Computed values

## Sc4InN5 [R-3m]
DFT (PBEsol) results
elastic constant C13: 100.8 GPa
elastic constant C33: 407.2 GPa
elastic constant C44: 121.1 GPa
Poisson's ratio (Hill average): 0.225
longitudinal speed of sound in a polycrystal: 8.610 km/s
transverse speed of sound in a polycrystal: 5.130 km/s

## Mg5S2SeTe2 [I-4m2]
DFT (PBE) results
elastic constant C13: 37.79 GPa
elastic constant C33: 49.62 GPa
elastic constant C44: 21.02 GPa
Poisson's ratio (Hill average): 0.343
longitudinal speed of sound in a polycrystal: 4.548 km/s
transverse speed of sound in a polycrystal: 2.221 km/s

## RbGaF4 [I-4m2]
DFT (PBE) results
elastic constant C13: 8.10 GPa
elastic constant C33: 20.62 GPa
elastic constant C44: 4.63 GPa
Poisson's ratio (Hill average): 0.318
longitudinal speed of sound in a polycrystal: 2.654 km/s
transverse speed of sound in a polycrystal: 1.372 km/s

## In3PAs2 [P3m1]
DFT (PBEsol) results
remark: doubtful
elastic constant C13: 34.56 GPa
elastic constant C33: 108.0 GPa
elastic constant C44: 22.42 GPa

## sulfur diiodide (SI2) [P4_2/mnm], in the unit cell of SeI2
rev-vdW-DF2 results
elastic constant C13: 0.75 GPa
elastic constant C33: 47.12 GPa
elastic constant C44: 0.79 GPa
Poisson's ratio (Hill average): 0.280

## InNaO [P4/mmm]
DFT (PBE) results
elastic constant C13: 18.94 GPa
elastic constant C33: 202.9 GPa
elastic constant C44: 33.57 GPa
Poisson's ratio (Hill average): 0.196
longitudinal speed of sound in a polycrystal: 4.284 km/s
transverse speed of sound in a polycrystal: 2.633 km/s

## titanium orthosilicate (TiSiO4) [I-4]
PBE+U results
elastic constant C13: 3.78 GPa
elastic constant C33: 43.10 GPa
elastic constant C44: 7.36 GPa
Poisson's ratio (Hill average): 0.003
longitudinal speed of sound in a polycrystal: 3.517 km/s
transverse speed of sound in a polycrystal: 2.483 km/s

## Mg2GeO4 [P-3m1]
r2SCAN meta-GGA results
elastic constant C13: 62.01 GPa
elastic constant C33: 343.4 GPa
elastic constant C44: 69.25 GPa

## BiSbSe2Te [R3m]
PBE+D3(BJ) results
elastic constant C13: 26.22 GPa
elastic constant C33: 47.46 GPa
elastic constant C44: 32.59 GPa
Poisson's ratio (Hill average): 0.244

## Fe4Co3Ni [I4/mmm]
DFT (PBE) results
elastic constant C13: 173.0 GPa
elastic constant C33: 217.5 GPa
elastic constant C44: 129.4 GPa
largest spin moment on one atom: 2.790 μB
Poisson's ratio (Hill average): 0.345
longitudinal speed of sound in a polycrystal: 5.777 km/s

## HfWC2 [P4/mmm], on the lattice of HfTiC2
DFT (PBE) results
elastic constant C13: 107.4 GPa
elastic constant C33: 651.6 GPa
elastic constant C44: 172.8 GPa
Poisson's ratio (Hill average): 0.223
longitudinal speed of sound in a polycrystal: 6.253 km/s
transverse speed of sound in a polycrystal: 3.732 km/s

## PtAu [R-3m]
r2SCAN meta-GGA results
elastic constant C13: 169.0 GPa
elastic constant C33: 275.3 GPa
elastic constant C44: 28.38 GPa
Poisson's ratio (Hill average): 0.398
longitudinal speed of sound in a polycrystal: 3.704 km/s
transverse speed of sound in a polycrystal: 1.526 km/s

## CdHgZnS3 [P3m1]
DFT (PBE) results
elastic constant C13: 38.26 GPa
elastic constant C33: 102.3 GPa
elastic constant C44: 17.39 GPa
Poisson's ratio (Hill average): 0.344
longitudinal speed of sound in a polycrystal: 3.899 km/s
transverse speed of sound in a polycrystal: 1.902 km/s

## Ba2CuTeO6 [I4/m], in the unit cell of Sr2CuTeO6
DFT (PBEsol) results
elastic constant C13: 141.1 GPa
elastic constant C33: 113.2 GPa
elastic constant C44: 62.88 GPa
largest spin moment on one atom: 0.465 μB
Poisson's ratio (Hill average): 0.331
longitudinal speed of sound in a polycrystal: 5.327 km/s

## MgZnSe2 [P63mc]
DFT-LDA results
elastic constant C13: 40.19 GPa
elastic constant C33: 102.3 GPa
elastic constant C44: 16.26 GPa

## Ga4TeSe3 [P3m1]
PBE+D3(BJ) results
elastic constant C13: 11.70 GPa
elastic constant C33: 35.96 GPa
elastic constant C44: 11.66 GPa
Poisson's ratio (Hill average): 0.234

## CoAl2 [I4/mmm]
r2SCAN meta-GGA results
elastic constant C13: 121.2 GPa
elastic constant C33: 223.9 GPa
elastic constant C44: 158.5 GPa
Poisson's ratio (Hill average): 0.307

## HgZnS2 [P3m1]
DFT (PBEsol) results
elastic constant C13: 47.84 GPa
elastic constant C33: 127.9 GPa
elastic constant C44: 19.85 GPa
Poisson's ratio (Hill average): 0.349
longitudinal speed of sound in a polycrystal: 3.947 km/s
transverse speed of sound in a polycrystal: 1.902 km/s

## NaLiBr2 [P4/mmm]
DFT-LDA results
elastic constant C13: 12.78 GPa
elastic constant C33: 61.15 GPa
elastic constant C44: 13.49 GPa
Poisson's ratio (Hill average): 0.253
longitudinal speed of sound in a polycrystal: 3.815 km/s
transverse speed of sound in a polycrystal: 2.193 km/s

## Hg2ClI [I4mm]
DFT-LDA results
elastic constant C13: 20.68 GPa
elastic constant C33: 103.2 GPa
elastic constant C44: 5.06 GPa
Poisson's ratio (Hill average): 0.363

## ScPb2SbO6 [P4/mmm]
DFT (PBEsol) results
elastic constant C13: 92.42 GPa
elastic constant C33: 295.1 GPa
elastic constant C44: 78.68 GPa
Poisson's ratio (Hill average): 0.271
longitudinal speed of sound in a polycrystal: 5.671 km/s
transverse speed of sound in a polycrystal: 3.177 km/s

## Al2SeS [P-6m2]
PBE+D3(BJ) results
elastic constant C13: 10.25 GPa
elastic constant C33: 36.25 GPa
elastic constant C44: 9.17 GPa

## ScInN2 [R-3m]
DFT (PBE) results
elastic constant C13: 88.16 GPa
elastic constant C33: 339.4 GPa
elastic constant C44: 76.32 GPa

## BiInGa2O6 [P-3m1]
DFT-LDA results
elastic constant C13: 149.4 GPa
elastic constant C33: 269.2 GPa
elastic constant C44: 92.53 GPa
Poisson's ratio (Hill average): 0.341
longitudinal speed of sound in a polycrystal: 5.940 km/s
transverse speed of sound in a polycrystal: 2.920 km/s

## cristobalite-type aluminium orthophosphate [I-4]
BLYP results
elastic constant C13: 15.17 GPa
elastic constant C33: 65.38 GPa
elastic constant C44: 20.84 GPa
Poisson's ratio (Hill average): 0.103
longitudinal speed of sound in a polycrystal: 5.260 km/s
transverse speed of sound in a polycrystal: 3.498 km/s
expt.: AlPO4 (α-quartz type, P3121): Poisson's ratio 0.09 (298 K, Hill average from single-crystal constants, ultrasonic pulse), longitudinal speed of sound 5.29 km/s (298 K, Hill average from single-crystal constants, ultrasonic pulse), transverse speed of sound 3.55 km/s (298 K, Hill average from single-crystal constants, ultrasonic pulse)

## ScYAlN3 [P3m1]
DFT (PBE) results
elastic constant C13: 87.01 GPa
elastic constant C33: 410.9 GPa
elastic constant C44: 113.0 GPa
Poisson's ratio (Hill average): 0.258
longitudinal speed of sound in a polycrystal: 8.315 km/s
transverse speed of sound in a polycrystal: 4.748 km/s

## ZrHfN2 [P4/mmm]
DFT (PBE) results
elastic constant C13: 112.9 GPa
elastic constant C33: 562.0 GPa
elastic constant C44: 117.4 GPa
Drude plasma energy (mean over directions): 8.896 eV
Drude plasma energy (in the basal plane): 8.911 eV
Drude plasma energy (along c): 8.866 eV

## Al3PAs2 [I-4m2]
DFT (PBE) results
elastic constant C13: 52.86 GPa
elastic constant C33: 110.4 GPa
elastic constant C44: 54.00 GPa
Poisson's ratio (Hill average): 0.256
Vickers hardness (empirical estimate): 6.362 GPa
longitudinal speed of sound in a polycrystal: 6.330 km/s

## In3AlGa2P6 [P31m]
r2SCAN meta-GGA results
elastic constant C13: 37.56 GPa
elastic constant C33: 166.1 GPa
elastic constant C44: 34.52 GPa
Poisson's ratio (Hill average): 0.268
Vickers hardness (empirical estimate): 6.307 GPa
longitudinal speed of sound in a polycrystal: 5.604 km/s

## In2GaAlO6 [P-6m2]
DFT (PBEsol) results
elastic constant C13: 131.3 GPa
elastic constant C33: 289.5 GPa
elastic constant C44: 98.76 GPa
Poisson's ratio (Hill average): 0.310
longitudinal speed of sound in a polycrystal: 6.883 km/s
transverse speed of sound in a polycrystal: 3.610 km/s

## SrPbSe2 [R-3m]
DFT (PBEsol) results
elastic constant C13: 38.17 GPa
elastic constant C33: 74.95 GPa
elastic constant C44: 41.55 GPa
Poisson's ratio (Hill average): 0.263
longitudinal speed of sound in a polycrystal: 3.668 km/s
transverse speed of sound in a polycrystal: 2.079 km/s

## wurtzite BP [P63mc]
PBE+D4 results
elastic constant C13: 21.04 GPa
elastic constant C33: 478.3 GPa
elastic constant C44: 140.3 GPa
Poisson's ratio (Hill average): 0.122
Vickers hardness (empirical estimate): 25.96 GPa
longitudinal speed of sound in a polycrystal: 11.44 km/s
expt.: BP (F-43m): Poisson's ratio 0.19, Vickers hardness 33 GPa (indentation)